DFT results

amorphous Si64Al21Ta15 oxynitride with 38% N
functional: HSE
remark: a learned potential made the glass
theoretical band gap including tail states: 3.481 eV

a-Si–Al–Y–O–N (19.3 at.% Si, 14.8 at.% Al, 3 at.% Y, 58.6 at.% O and 4.4 at.% N)
functional: HSE
remark: a learned potential made the glass
theoretical band gap including tail states: 4.705 eV

amorphous Al36Si36Mg28 oxide
functional: r²SCAN
remark: a learned potential made the glass
theoretical band gap including tail states: 4.174 eV

a-Si–Sr–O–N (32.7 at.% Si, 3.6 at.% Sr, 52.8 at.% O and 10.8 at.% N)
functional: HSE
remark: a learned potential made the glass
theoretical band gap including tail states: 4.597 eV

a-Si–Y–O–N (21.1 at.% Si, 16.6 at.% Y, 52.3 at.% O and 10 at.% N)
functional: HSE
remark: a learned potential made the glass
theoretical band gap including tail states: 5.006 eV

a-Al–Si–O–N (20.7 at.% Al, 18.4 at.% Si, 46.9 at.% O and 14 at.% N)
functional: HSE
remark: a learned potential made the glass
theoretical band gap including tail states: 4.481 eV

a-Al–Si–Sr–O–N (18.9 at.% Al, 15.4 at.% Si, 4.2 at.% Sr, 57.8 at.% O and 3.7 at.% N)
functional: HSE
remark: a learned potential made the glass
theoretical band gap including tail states: 4.847 eV

a-Si–Al–Mg–Y–O–N (16.9 at.% Si, 12.1 at.% Al, 6 at.% Mg, 5.2 at.% Y, 47.1 at.% O and 12.5 at.% N)
functional: r²SCAN
remark: a learned potential made the glass
theoretical band gap including tail states: 3.522 eV

amorphous Si51Al44Ti5 oxide
functional: HSE
remark: a learned potential made the glass
theoretical band gap including tail states: 4.582 eV

a-Si30.6Mg2.1Sr2.1O65.3
functional: HSE
remark: a learned potential made the glass
theoretical band gap including tail states: 5.631 eV

a-Si15.1Sr13.5La11.1O60.3
functional: HSE
remark: a learned potential made the glass
theoretical band gap including tail states: 5.265 eV

amorphous Si77Al23 oxynitride with 40% N
functional: HSE
remark: a learned potential made the glass
theoretical band gap including tail states: 4.570 eV

a-Si15.2Al11.5Sc10.4O63
functional: HSE
remark: a learned potential made the glass
theoretical band gap including tail states: 5.673 eV

a-Si–La–Al–O–N (22 at.% Si, 10.6 at.% La, 6.7 at.% Al, 42.5 at.% O and 18.2 at.% N)
functional: HSE
remark: a learned potential made the glass
theoretical band gap including tail states: 4.663 eV

a-Si–Mg–O–N (25.5 at.% Si, 14.9 at.% Mg, 47.1 at.% O and 12.5 at.% N)
functional: HSE
remark: a learned potential made the glass
theoretical band gap including tail states: 4.396 eV

a-Si15.4La12.3Ta6.5O65.7
functional: HSE
remark: a learned potential made the glass
theoretical band gap including tail states: 5.490 eV